Calculated properties

## the gas-phase abstraction SiCl(CH3)3 + Cl → SiCl(CH2)(CH3)2 + HCl
ωB97X-D3(BJ) results
C-H distance (reacting bond in the first reactant): 1.10 Å
C-H Mayer bond order (reacting bond in the first reactant): 0.93
Hirshfeld charge on the C at the reaction site in the first reactant: -0.24 e

## pristine rutile GeO2(110) after substitution of 2 F for each of 2.8 O/nm², 1.07 nm² supercell
r²SCAN+rVV10 results
remark: sensitive to the slab's thickness
highest occupied level of the slab's upper half (relative to vacuum): -9.12 eV
lowest unoccupied level of the slab's upper half (relative to vacuum): -5.98 eV

## H-covered Si(111) with one H adsorbed on each first-layer Si atom, one impact of a neutral 25 eV Ar atom, incidence normal to the surface, impact site 0.1 Å from the uppermost Si atom, passing 0.10 Å from H sitting 1.5 Å above the top and 0.10 Å from Si sitting at the top, target at 0 K, depths relative to the host's topmost atom, positive down
r²SCAN molecular dynamics results
remark: one trajectory, not a mean
depth of the projectile (at 1.2 fs): -4.47 Å
depth of the projectile (at 7.1 fs): -3.82 Å
depth of the projectile (at 13 fs): -3.17 Å
depth of the projectile (at 19 fs): -2.55 Å
depth of the projectile (at 22.3 fs): -2.24 Å
depth of the projectile (at 26.4 fs): -1.92 Å

## amorphous indium gallium zinc oxide with an atomic ratio of In:Ga:Zn = 4:2:3, O atom (bonded to 1 In and 3 Zn; 2.96 Å from the defect) at an O vacancy holding two H (charge 0; as two H on metals; the missing O was bonded to 1 In, 1 Ga and 2 Zn; nearest metals Ga at 1.6 Å, Zn at 1.9 Å, In at 2.5 Å, Zn at 2.7 Å and Zn at 3.4 Å)
LAK on r²SCAN geometries results
remark: such values missed their lab check; a learned potential made the glass
quadrupole coupling C_Q of ¹⁷O: 1.73 MHz

## diffusion of Ca along the fcc Rh Σ5 (210)[001] symmetric tilt GB
RPBE results
remark: the same calculation in r2SCAN missed its lab check
migration barrier of the pair of substitutional Ca and a vacancy on Rh sites (along [001]): 2.64 eV
migration barrier of the pair of substitutional Ca and a vacancy on Rh sites (along [1-20]): 3.01 eV

## amorphous In-Ga-Zn oxide (In:Ga:Zn = 4:1:1), O atom (bonded to 3 In and 1 Zn; 2.77 Å from the defect) at an O vacancy holding two H (charge +2; as one H on metal and a hydroxyl; the missing O was bonded to 3 In and 1 Zn; nearest metals In at 2.1 Å, In at 2.3 Å, Zn at 2.3 Å, In at 2.6 Å and Ga at 3.3 Å)
LAK on r²SCAN geometries results
remark: such values missed their lab check; a learned potential made the glass
quadrupole coupling C_Q of ¹⁷O: 2.10 MHz

## atomic Br adsorbed on Sc/Si-terminated ScSi(010) (axes c < a < b)
rev-vdW-DF2 results
remark: this method missed its lab check on binding energies
harmonic free energy of adsorption at 10 Pa (200 °C): -3.39 eV
harmonic free energy of adsorption at 10 Pa (300 °C): -3.19 eV
harmonic free energy of adsorption at 10 Pa (400 °C): -2.99 eV

## beta-Ga2O3 (space group C2/m), Sb replacing Ga (Sb_Ga), charge +1, spin 1/2, on the Ga site with 6 O at a mean 2.00 Å, about Cs symmetry, nucleus: Ga with 4 O at 1.82 to 1.89 Å, 3.51 Å from the atom with the most spin, mean of 3 alike
r²SCAN on HSE06 geometries results
remark: this charge is never the stable one
quadrupole coupling eQVzz/h of ⁶⁹Ga: 20.6 MHz
net spin on the atom (in its Voronoi cell): 0.004 electrons